Computed values

* dissociation of adsorbed RuO(C₆H₆) into adsorbed Ru(C₆H₆) and O on Ru(101̄1): non-spin-polarized r²SCAN+rVV10//rev-vdW-DF2 (remark: the same calculation in rev-vdW-DF2 missed its lab check; these minima needn't be the lowest) intrinsic forward barrier from the minimum immediately before the transition state 0.378 eV, reverse activation barrier from the local minimum immediately after the transition state 0.185 eV
* amorphous In-Ga-Zn-O (In:Ga:Zn = 2:1:1), O atom (bonded to 2 In and 1 Ga; 2.55 Å from the defect) at an O vacancy holding one H (charge -1; as H on metal; the missing O was bonded to 2 In and 1 Ga; nearest metals Ga at 1.5 Å, In at 1.7 Å, In at 2.3 Å, Ga at 3.8 Å and In at 3.9 Å): HSE06 on r²SCAN geometries (remark: such values missed their lab check; a learned potential made the glass; metals trap two of the electrons, and in HSE06 such forms are almost never as stable as charge +1) NQCC C_Q for ¹⁷O 5.95 MHz
* InGaZnO₄ (P2/m), silver-for-gallium substitution, Ga and Zn ordered in rows, charge +1, spin 1/2, about Cs symmetry, nucleus: Ga with 5 O at 1.89 to 2.14 Å, 2.14 Å from the atom with the most spin: HSE06 (remark: the isotropic part lacks core polarization) Fermi contact term for ⁶⁹Ga -45.8 MHz, Ga-69 dipolar hyperfine constant A_dip (A∥ = A_iso + 2A_dip) -0.39 MHz
* β-Si₃N₄(0001) (6.0 NH₂/nm², 6.0 NH/nm²), adsorbed product of the step N-HfCl3* + N2H4 → N-HfCl2(NHNH2)* + HCl (earlier: HfCl4 binds at N-H and loses Cl as HCl), coverage 0.67 per nm²: r²SCAN on r²SCAN+rVV10 geometries (remark: the product may have lower forms) change in vacuum level on adsorption (after minus before) 0.77 eV
* amorphous In-Ga-Zn oxide (In:Ga:Zn = 2:1:2), In atom (bonded to 5 O and 1 H; to 6 O without the defect; 2.05 Å from the defect) at an O vacancy holding two H (charge 0; as two H on metals; the missing O was bonded to 2 In and 2 Zn; nearest metals In at 2.2 Å, In at 2.2 Å, Zn at 2.6 Å, Zn at 3.1 Å and In at 3.7 Å): LAK on r²SCAN geometries (remark: such values missed their lab check, which had only other elements; a learned potential made the glass) ¹¹⁵In quadrupole coupling C_Q (eQV_zz/h) 147 MHz
* CH₃CH₂OH on F-precovered Mo(110) (10.7 F/nm²), 1.12 nm² cell: rev-vdW-DF2 (remark: the layer has a lower arrangement that the search missed) adsorbate net charge from Bader charge analysis 0.12 e, work-function difference between the surface with and without the adsorbate -0.73 eV, wavenumber of the stiffest harmonic adsorbate mode 3229 cm-1
* MoO(NH2) adsorbed on Mo/N-terminated β-Mo2N(001): rev-vdW-DF2 (remark: this method missed its lab check) E_form using solid Mo and NH₃, H₂O and H₂ gases as references -1.88 eV
* F-Si(100) surface (2×1, 1 F on each dimer atom), etch step F2(g) → F (on a further Si) + F (on the site's neighbour Si and the site's own Si), with the surface's Si-Si (the named bond) parted (the first reaction of F2 near the Si-Si back bond of (*Ge)(*Si)(*SiF)SiF; Ge in place of one of the site's Si neighbours), 1.18 nm² cell: r²SCAN+rVV10 zero-point energy correction to the adsorption energy prior to reaction 0 eV, ZPE(product) − ZPE(separated reactants) 0.05 eV
* CH₂C(CH₂)NH* → CH₂C(CH₂)N* + H* on the Al-terminated θ-CuAl₂(001) surface: rev-vdW-DF2 (remark: not checked against measurements; the surface itself rearranges) energy change of the surface reaction, each species adsorbed on its own -0.04 eV
* amorphous carbon-doped silicon oxide (SiCOH) with a methyl/Si molar ratio of one third (represented by Si₃₀C₁₀O₅₅H₃₀), reaction Si-CH3 + HF → Si-F + CH4 of one molecule with one Si-CH3 bond, at one 1.83 Å bond picked as typical, with the attacked Si bonded to 3 O and 1 C, and the leaving C to 3 H and 1 Si at angles of 110°, 111° and 112° to the bond: r²SCAN on r²SCAN+rVV10 geometries (remark: barely checked against measurements; the glass is a bond-switching model; probably about 0.2 eV too low, to judge by coupled cluster on molecules) ETS (vs. free gas + empty glass) 1.52 eV, reaction barrier measured from the molecule's most stable state beside the bond 1.86 eV
* beta-Ga₂O₃, nickel-for-gallium substitution, charge 0, spin 1/2, on the Ga site with 6 O at a mean 2.00 Å, about C1 symmetry, nucleus: O with 3 Ga at 1.88 to 2.13 Å and 1 Ni at 1.89 Å, 1.89 Å from the atom with the most spin: DD-PBE0 on HSE06 geometries Fermi contact hyperfine coupling a_iso of ¹⁷O -5.61 MHz, anisotropic ¹⁷O hyperfine coupling constant b (A∥ = a + 2b) 3.89 MHz, ∫(ρ↑ − ρ↓) dV over the atom's Voronoi cell -0.033 electrons
* (0001)-oriented α-Al₂O₃ with a hydroxylated surface, 15.3 bridge-bonded OH per nm², reaction (O)2Al(OiPr)* + H2O → (O)2Al(OH)* + iPrOH (co-reactant's ligand exchange; following O-H* + AlMe2(OiPr) → O-AlMe(OiPr)* + CH4 and then O-H* + O-AlMe(OiPr)* → (O)2Al(OiPr)* + CH4; the grafted Al is bonded to one Al, two O and one OH of the surface), 1.37 nm² cell: transition-state theory on ωB97M-V//r²SCAN+rVV10 (remark: r2SCAN+rVV10 missed its lab check on barriers; the products lie above the transition state) decadic logarithm of the rate per available site in 1/s, from the gas phase over the barrier, at 1 Torr and 100 °C 3.1, decadic logarithm of the rate per available site in 1/s, from the gas phase over the barrier, at 1 Torr and 200 °C 2.9, decadic logarithm of the rate per available site in 1/s, from the gas phase over the barrier, at 1 Torr and 300 °C 2.7, decadic logarithm of the rate per available site in 1/s, from the gas phase over the barrier, at 1 Torr and 400 °C 2.7, log k (base 10, s⁻¹) referenced to the adsorbed state, T = 100 °C 5.2, log k (base 10, s⁻¹) referenced to the adsorbed state, T = 200 °C 6.9
* SiH3 adsorbed on amorphous SiO2 with 4.1 OH per nm², coverage 0.69 per nm², intact: ωB97M-V//r²SCAN+rVV10 (remark: the same calculation in r2SCAN+rVV10 missed its lab check; one small patch, and a learned potential made the glass; the surface is metastable, as it has a lower form) electronic adsorption energy ΔE_ads, exothermic negative -0.29 eV
* gas-phase reaction SiHCl3 → SiCl2 + HCl: transition-state theory on CCSD(T)//PBE0-D3(BJ) (remark: not checked against measurements) base-10 logarithm of the high-pressure limiting rate constant (in s⁻¹) at 200 °C -18.3, base-10 logarithm of the high-pressure limiting rate constant (in s⁻¹) at 300 °C -12.6, base-10 logarithm of the high-pressure limiting rate constant (in s⁻¹) at 400 °C -8.6
* pristine copper (111) substrate, F atom (bonded to 3 Cu of the surface) of reacted GeF4 (split into F3Ge (on Cu) and F (on Cu)), coverage 1.14 per nm²: r²SCAN on r²SCAN+rVV10 geometries (remark: other products may be lower) net Bader charge of the fluorine atom in the ground state -0.71 e, F Bader charge (core-hole state, incl. hole charge) -0.07 e, adsorbate Bader electron gain in the core-hole state (overstates charge transfer) 0.41
* the gas-phase dissociation InCl3(NH3) → InCl2(NH3) + Cl: B2GP-PLYP-D3(BJ)//ωB97X-D3(BJ) (remark: not checked against measurements) bond dissociation energy (BDE) at 0 K 3.97 eV
* gas-phase ion-pair formation e⁻ + Ge(OH)(dmap) → Ge(OH)⁻ + dmap⁺ (rearranged) + e⁻, dmap: 1-dimethylamino-2-propoxo: r²SCAN-D4//ωB97X-D3(BJ) (remark: not checked against measurements) thermochemical threshold at 0 K 8.54 eV
* unsaturated bond on Ge coordinated by three O atoms close to where nitrided GeO₂ meets the Ge(001) surface, 5.1 Å into the amorphous GeO2 from interface 1, total charge 0, reaction: Ge• + H2 → Ge-H + H: RPBE (remark: one path at one site in one model; the end was held apart, and is no minimum; a doubtful saddle; no saddle lies above both ends; not checked against measurements) Ea,rev 0.00 eV
* gas-phase reaction MnCp(CO)2(PH3) → MnCp(CO)(PH3) + CO: ωB97M(2)//PBE0-D3(BJ) (remark: this method missed its lab check; far from the other functionals) bond dissociation energy at 298 K (as an enthalpy) 308.8 kJ mol⁻¹
* Si₀.₅Ge₀.₅(100)-(2×1), with one H on each dimer atom, etch step (*Ge)2SiH2 + H(g) → (*Ge)SiH3 + *Ge• (H• breaking the Si-Ge back bond, from the Si side; once the site has reacted with 1 H2), at a site where one Si atom starts bonded to H at 1.49, H at 1.49, Ge at 2.38, Ge at 2.38 Å, 1.22 nm² cell: r²SCAN+rVV10 (remark: this method missed its lab check on barriers; no saddle was found; one random arrangement of the alloy; semilocal DFT tends to lower or remove radicals' barriers) activation barrier relative to the initial state 0.00 eV
* the reaction AlH3* → AlH2* + H* on Al-terminated Al3Ti(110): RPBE//rev-vdW-DF2 (remark: this method puts whole depositions too far uphill) energy change of the surface reaction, each species adsorbed on its own 0.13 eV
* polar Pca2₁ phase of ZrO₂ with 6.25 cat.% C, stress-free, one quasi-random Zr30C2O64 cell: r²SCAN+rVV10 density ρ 5.790 g cm⁻³, effective polar phonon wavenumber 313 cm-1
* amorphous In-Ga-Zn-O (In:Ga:Zn = 4:2:3), O atom (bonded to 2 In and 2 Zn; 3.86 Å from the defect) at interstitial H (charge -1; as H on metal; nearest metals In at 1.8 Å, Zn at 1.8 Å, Ga at 2.8 Å, In at 2.9 Å and Zn at 3.0 Å): HSE06 on r²SCAN geometries (remark: such values missed their lab check; a learned potential made the glass; usually not the lowest form at this charge) NQCC C_Q for ¹⁷O -1.78 MHz
* amorphous InZnO_x (In/Zn = 2/1), In atom (neighbours O at 2.14, 2.15, 2.15, 2.15, 2.19 and 2.23 Å; nearest metal Zn at 2.88 Å; 4.49 Å from the defect) at interstitial H (charge 0; as H on metal; nearest metals Zn at 1.7 Å, In at 2.1 Å, Zn at 3.0 Å, Zn at 3.3 Å and In at 3.4 Å): LAK on r²SCAN geometries (remark: a learned potential made the glass; the structure isn't a minimum in HSE06; this form is never the stable one in HSE06) site-projected s spin magnetisation (PAW sphere) -0.001 electrons, p-orbital spin population in the atom's PAW sphere 0.000 electrons, local d spin magnetization in the PAW sphere 0.001 electrons